DFT results

| Compound | Space group | System | Theory | Remark | Result |
|---|---|---|---|---|---|
| single Cs atom on freestanding pristine monolayer 1T-PtS$_2$ | - | - | r2SCAN+rVV10 | this method missed its lab check | E$_b$ at the lowest-energy site, relative to the free atom (positive = bound) 2.44 eV; E$_{TS}$ − E$_{free}$ atom for penetration through the sheet 6.04 eV; formation energy at the most stable site, referenced to bulk Cs -1.66 eV; transition-state energy for passing through the sheet, relative to bulk Cs 6.82 eV |
| Al | Fm-3m | Mo-H pair (Mo on Al's site and interstitial H), 108-site supercell, 1.77 Å apart, sharing 3 host neighbours, H beside 3 Al | PBEsol on rescaled r2SCAN geometries | not checked against measurements | binding energy of the complex (positive if association is favoured) 0.094 eV |
| cobalt | #225 | complex formed by two interstitial nitrogen atoms, 108-atom host supercell | PBEsol on rescaled r2SCAN geometries | not checked against measurements | binding energy of the lowest-energy configuration found (positive = attractive) -0.048 eV |
| molybdenum | #229 | N_i–P_Mo defect pair, 108-site supercell, pair distance 1.73 Å, no shared host neighbors, N coordinated to 5 Mo | PBEsol on rescaled r2SCAN geometries | not checked against measurements; the interaction reaches far, so further shells and periodic images may matter | binding energy of the complex (positive if association is favoured) 0.674 eV |
| one Na atom on free-standing monolayer 1H-MoSe2 with a vacancy of one Mo and all its six Se neighbours | - | - | RPBE on r2SCAN+rVV10 geometries | the same calculation in r2SCAN+rVV10 missed its lab check; the empty opening is metastable | E$_b$ at the lowest-energy site, relative to the free atom (positive = bound) 2.80 eV; E$_{TS}$ − E$_{free}$ atom for penetration through the sheet -2.42 eV; energy relative to an adatom on the pristine sheet at its deepest site -2.26 eV; energy at the top of the pass-through path measured from the adatom state on the pristine monolayer -1.88 eV |
| Ru | P63/mmc | H-O pair (interstitial H and interstitial O), 96-site supercell, 2.44 Å apart, sharing 2 host neighbours, H beside 6 Ru, O beside 4 Ru | RPBE on rescaled r2SCAN geometries | not checked against measurements | binding energy of the complex (positive if association is favoured) -0.105 eV |
| single Zr adatom on suspended single-layer 1H-MoS$_2$ in which one vertical S pair is replaced by O | - | - | HSE06+rVV10 on r2SCAN+rVV10 geometries | the same calculation in r2SCAN+rVV10 missed its lab check; a lower state that displaces an atom of the sheet isn't counted | E$_b$ at the lowest-energy site, relative to the free atom (positive = bound) 4.49 eV; energy relative to an adatom on the pristine sheet at its deepest site -1.36 eV |
| copper | #225 | substitutional Zr-F pair (both on Cu sites), supercell of 108 sites, relaxed pair distance 4.49 Å, unrelaxed 4.37 Å, 1 shared host neighbour | PBEsol on rescaled r2SCAN geometries | the same calculation in r2SCAN missed its lab check on indium's pairs in Cu and Ag; the interaction reaches far, so further shells and periodic images may matter | binding energy of the complex (positive if association is favoured) 0.069 eV |
| Rh | Fm-3m | Cu-C pair (Cu on Rh's site and interstitial C), 108-site supercell, 4.27 Å apart, sharing 1 host neighbour, C beside 6 Rh | PBEsol on rescaled r2SCAN geometries | not checked against measurements | binding energy of the complex (positive if association is favoured) 0.030 eV |
| iridium | #225 | Ru_Ir–O_Ir pair (with O off-center), 4.30 Å pair in a 108-site cell, parent sites 4.72 Å apart, 1 host atom common to both first shells, O–Ir coordination number 3 | PBEsol on rescaled r2SCAN geometries | the same calculation in r2SCAN missed its lab check on indium's pairs in Cu and Ag; may include binding to the vacancy beside O | binding energy of the complex (positive if association is favoured) 0.023 eV |
| NiAl | Pm-3m | Mn-O pair (Mn on Al's site and O off-centre on a vacant Ni site), CsCl type structure, 108-site supercell, 3.24 Å apart, on lattice sites 2.48 Å apart, sharing 1 host neighbour, O beside 4 Al and 1 Ni | RPBE on rescaled r2SCAN geometries | not checked against measurements; may include binding to the vacancy beside O | binding energy of the complex (positive if association is favoured) 0.001 eV |
| one Zr atom on free-standing monolayer 1H-MoSe2 with a vacancy of one Mo and three of its Se neighbours (cut from the upper face) | - | - | rev-vdW-DF2 on r2SCAN+rVV10 geometries | the same calculation in r2SCAN+rVV10 missed its lab check | E$_b$ at the lowest-energy site, relative to the free atom (positive = bound) 8.24 eV; E$_{TS}$ − E$_{free}$ atom for penetration through the sheet -6.95 eV; energy relative to an adatom on the pristine sheet at its deepest site -5.66 eV; energy at the top of the pass-through path measured from the adatom state on the pristine monolayer -4.38 eV |
| silver | #225 | substitutional In-Ni pair (both on Ag sites), 108-site supercell, pair separation 4.12 Å, lattice-site separation 4.11 Å, 4 common host neighbors | RPBE on rescaled r2SCAN geometries | the same calculation in r2SCAN missed its lab check on indium's pairs in Cu and Ag; may not be converged with the k-mesh | binding energy of the complex (positive if association is favoured) -0.031 eV |
| nickel monosilicide | #62 | F-O pair (F off-centre on a vacant Si site and O off-centre on a vacant Ni site), MnP type structure, 96-site supercell, 4.93 Å apart, on lattice sites 3.75 Å apart, sharing no host neighbours, F beside 3 Ni, O beside 3 Si | PBEsol on rescaled r2SCAN geometries | not checked against measurements; may include binding to the vacancies beside the guests; the interaction reaches far, so further shells and periodic images may matter | binding energy of the complex (positive if association is favoured) 0.092 eV |
| single Pb atom on S-deficient freestanding monolayer 1T-TiS$_2$, with a closest pair of S atoms removed from the top and bottom surfaces | - | - | RPBE on r2SCAN+rVV10 geometries | the same calculation in r2SCAN+rVV10 missed its lab check; the empty opening is metastable | E$_b$ at the lowest-energy site, relative to the free atom (positive = bound) 2.31 eV; E$_{TS}$ − E$_{free}$ atom for penetration through the sheet -0.73 eV; energy relative to an adatom on the pristine sheet at its deepest site 0.45 eV; energy at the top of the pass-through path measured from the adatom state on the pristine monolayer 2.03 eV |
| one O atom on free-standing monolayer h-BN with a 21.8° tilt boundary of pentagons and heptagons, with B-B bonds | - | the relaxed defect's two sides differ, and one is called the upper | r2SCAN+rVV10 | barely checked against measurements | binding energy E$_b$ at the lowest-energy site (with respect to the isolated atom, positive for binding) 7.01 eV; E$_{ads}$(½ O$_2$) at the deepest site -4.20 eV; deepest-site energy referenced to an adatom on the defect-free sheet -5.46 eV |